Simulation summary

Task: estimate the PBEsol result for Cu(100) surface alloy with 25 at.% Ru in the outermost layer (remark: the added element's arrangement is assumed).
Answer: E_vac − EF 4.93 eV